Calculated properties

- Hf$_2$VS$_2$Se$_4$ in P$\bar{3}$m1, trigonal: r2SCAN+D3(BJ) D(E) averaged from about 0.2 eV below to about 0.2 eV above E$_F$ 0.240 states/eV per atom, spin polarisation near the Fermi level 77.30 %, maximum local spin moment 1.424 Bohr magnetons
- Mn2Ni3Ge in P63/mmc: PBEsol bulk modulus B 168 GPa
- LiCd$_2$GaS$_4$ in I$\bar{4}$, tetragonal, +3% biaxial strain in the (001) plane: PBEsol electron band mass 0.20 m_0
- Ta$_2$Ru$_2$SiGe in Pm, monoclinic: PBEsol formation energy -0.28 eV atom⁻¹
- BaFePtO$_6$ in P$\bar{3}$1c, trigonal, spins ferromagnetic: PBEsol D(E) averaged from about 0.4 eV below to about 0.4 eV above E$_F$ 0.502 states/eV per atom, spin polarisation near the Fermi level 23.22 %, maximum local spin moment 1.902 Bohr magnetons
- K$_2$Na$_2$PoSe in P4/nmm, tetragonal: LDA theoretical band gap E$_g$ 1.16 eV
- ZnCN2 in R-3m, -1% uniaxial strain along [1-100]: HSE06 theoretical min. direct gap 4.789 eV
- Zr$_3$TaMn$_8$ in R3m, rhombohedral, spins ferromagnetic: SOGGA theoretical band gap E$_g$ 0.00 eV
- In6N4PAs in P3m1: N12 bulk modulus B 93 GPa
- dimercury diiodide in I4/mmm, tetragonal, at 0.5 GPa: G0W0+BSE index of refraction n at a wavelength of 589 nm accounting for electron-hole attraction 3.305
- Mo$_4$IrCoSi$_2$ in P$\bar{4}$m2, tetragonal: PBEsol magnetic moment per atom 0.15 μ_B/atom
- Fe$_2$Pt$_2$PdNi$_2$ in C2/m, monoclinic, +0.5% uniaxial strain along [001]: PBEsol volume 12.8 Å³/atom